Calculated properties

With GGA-PBEsol, we obtain for MnCuZn$_6$ (space group P4/mmm) ((001) biaxial strain, ε = -1%) (remark: doubtful: it relaxed to a cell whose proportions differ from the given one's by over 8%) a density of states within about 0.2 eV of the Fermi level of 0.434 states/eV per atom, a spin polarisation near the Fermi level of -38.36 %, a largest spin moment on one atom of 2.933 μB, an energy relative to the unstrained cell of 0.732 meV/atom and a mean in-plane stress, positive in tension of -0.888 GPa. With HSE12s, we obtain for ThSiSe (space group I4/mmm) (+4.5% [110]/[001] shear strain) a density of states within about 0.2 eV of the Fermi level of 0.081 states/eV per atom, an energy relative to the unstrained cell of 9.488 meV/atom and a shear stress of 2.895 GPa. With r²SCAN, we obtain for Sr$_2$Au$_3$Si (space group R-3m) a density of states within about 0.2 eV of the Fermi level of 0.355 states/eV per atom. Calculations on HfTaNbIr (space group F-43m) with GGA-PBEsol yield a density of states within about 0.2 eV of the Fermi level of 0.785 states/eV per atom, a mean Fermi velocity of 3.579 10⁵ m/s, a shear modulus (Hill average) of 87.79 GPa, a Young's modulus (Hill average) of 232.3 GPa, an elastic constant C11 of 356.6 GPa and an elastic constant C12 of 150.5 GPa. With PBEsol+SOC, we obtain for TaWMoP$_3$ (space group R3) a density of states within about 0.2 eV of the Fermi level of 0.492 states/eV per atom. With HISS, we obtain for Sc$_2$TiN$_2$ (space group Immm) (with the lattice vectors of Sc$_2$ZrN$_2$) a density of states within about 0.2 eV of the Fermi level of 0.429 states/eV per atom. With DFT-LDA, we obtain for V3Mo5 (space group P4/mmm) a density of states within about 0.2 eV of the Fermi level of 0.577 states/eV per atom. With BLYP, we obtain for CoMn$_3$Ni$_4$ (space group P4/mmm) (under uniaxial strain of +1.6% in the [110] direction) (remark: not the ground state) a density of states within about 0.2 eV of the Fermi level of 1.328 states/eV per atom, a spin polarisation near the Fermi level of 12.13 % and a largest spin moment on one atom of 1.704 μB. With MS0, we obtain for SrAu4P2 (space group R-3m) a density of states within about 0.2 eV of the Fermi level of 0.228 states/eV per atom. Calculations on MnP-type WP with r2SCAN-L yield a density of states within about 0.2 eV of the Fermi level of 0.422 states/eV per atom. Calculations on Ag2ZnAsS4 (space group I-42m) with WC yield a density of states within about 0.2 eV of the Fermi level of 0.331 states/eV per atom. With DFT-LDA, we obtain for AlYPd2 (space group P4/mmm) (remark: doubtful) a density of states within about 0.2 eV of the Fermi level of 0.498 states/eV per atom and a mean Fermi velocity of 5.309 10⁵ m/s. Calculations on Cr$_4$C$_5$ (space group I4/m) with DFT-LDA yield a density of states within about 0.2 eV of the Fermi level of 0.831 states/eV per atom. With r2SCAN+D3(BJ)+SOC, we obtain for TaNbGe (space group Fmmm) (-2% uniaxial strain along [001]) a density of states within about 0.2 eV of the Fermi level of 0.529 states/eV per atom, an energy relative to the unstrained cell of 5.927 meV/atom and a uniaxial stress, positive in tension of -5.897 GPa. Calculations on WMnFeAl (space group F-43m) ((001) biaxial strain, ε = +1%) with BEEF-vdW yield a density of states within about 0.2 eV of the Fermi level of 0.219 states/eV per atom, a mean Fermi velocity of 2.093 10⁵ m/s, an energy relative to the unstrained cell of 3.536 meV/atom and a mean in-plane stress, positive in tension of 4.562 GPa. With GGA-PBEsol, we obtain for TaVGa$_2$ (space group Amm2) ((001) biaxial strain, ε = +0.8%) a density of states within about 0.2 eV of the Fermi level of 0.370 states/eV per atom, a mean Fermi velocity of 3.426 10⁵ m/s, an energy relative to the unstrained cell of 1.543 meV/atom and a mean in-plane stress, positive in tension of 2.107 GPa. With GGA-PBEsol, we obtain for TaPd (space group P4/nmm) a density of states within about 0.2 eV of the Fermi level of 0.559 states/eV per atom, a mean Fermi velocity of 4.745 10⁵ m/s, a shear modulus (Hill average) of 70.45 GPa, a Young's modulus (Hill average) of 191.6 GPa, an elastic constant C11 of 273.4 GPa and an elastic constant C12 of 239.9 GPa. Calculations on HfFe$_5$ (space group F-43m) (under 2.5 GPa pressure) with r²SCAN yield a density of states within about 0.2 eV of the Fermi level of 0.368 states/eV per atom, a spin polarisation near the Fermi level of -29.55 % and a largest spin moment on one atom of 3.029 μB. With HSE, we obtain for NiCuZnAl (space group P4mm) (with the lattice vectors of PdCuZnAl) a density of states within about 0.2 eV of the Fermi level of 0.269 states/eV per atom and a mean Fermi velocity of 10.56 10⁵ m/s. With HISS, we obtain for Co2HfSi2 (space group I4/mmm) (+2.4% shear strain between [100] and [001]) a density of states within about 0.2 eV of the Fermi level of 0.258 states/eV per atom, an energy relative to the unstrained cell of 3.431 meV/atom and a shear stress of 3.586 GPa. With r²SCAN, we obtain for Nb$_2$SnS$_3$Se$_3$ (space group P3m1) a density of states within about 0.2 eV of the Fermi level of 0.475 states/eV per atom. With DFT-LDA, we obtain for Hf$_2$ScN (space group P6$_3$/mmc) a density of states within about 0.2 eV of the Fermi level of 1.037 states/eV per atom. With r²SCAN, we obtain for Sr2NiCuAs2 (space group P-6m2) a density of states within about 0.2 eV of the Fermi level of 0.453 states/eV per atom, a Drude plasma energy (mean over directions) of 3.250 eV, a Drude plasma energy (in the basal plane) of 3.970 eV, a resistivity times mean free path, ρλ (mean over directions) of 26.56 10⁻¹⁶ Ω m² and a resistivity times mean free path, ρλ (in the basal plane) of 18.21 10⁻¹⁶ Ω m². With mBEEF, we obtain for BaRh$_3$B$_2$ (space group P6/mmm) a density of states within about 0.2 eV of the Fermi level of 0.284 states/eV per atom. Calculations on TiIrAgCu (space group F-43m) with r²SCAN yield a density of states within about 0.2 eV of the Fermi level of 0.619 states/eV per atom and a mean Fermi velocity of 4.222 10⁵ m/s. Calculations on Co$_4$CuAgAl$_2$ (space group Cmmm) with GGA-PBEsol yield a density of states within about 0.2 eV of the Fermi level of 1.303 states/eV per atom, a spin polarisation near the Fermi level of -73.61 % and a largest spin moment on one atom of 1.065 μB. Calculations on Mg$_2$AuAg (space group I-4m2) with OFR2 yield a density of states within about 0.2 eV of the Fermi level of 0.209 states/eV per atom, a mean Fermi velocity of 10.73 10⁵ m/s and an energy relative to the Fm-3m structure of 44.57 meV/atom. Calculations on YCuAl (space group C2/m) (with the lattice vectors of YCuZn) with HSEsol yield a density of states within about 0.2 eV of the Fermi level of 0.477 states/eV per atom. Calculations on Ge$_5$C$_3$ (space group Cm) (+2% biaxial (001) strain at constant perpendicular cell length) with r2SCAN+SOC yield a density of states within about 0.2 eV of the Fermi level of 0.084 states/eV per atom. With HSE, we obtain for Mg$_2$AgZn$_2$Hg (space group C2/m) a density of states within about 0.2 eV of the Fermi level of 0.232 states/eV per atom. With GGA-PBEsol, we obtain for SrGaN (space group P4/nmm) (-3% uniaxial strain along [100], other dimensions held) a density of states within about 0.2 eV of the Fermi level of 0.178 states/eV per atom, an energy relative to the unstrained cell of 5.815 meV/atom and a uniaxial stress, positive in tension of -3.542 GPa. With GGA-PBEsol, we obtain for TiV$_2$MoSe$_6$ (space group R3) (remark: doubtful) a density of states within about 0.2 eV of the Fermi level of 0.646 states/eV per atom, a spin polarisation near the Fermi level of 34.63 % and a largest spin moment on one atom of 1.367 μB.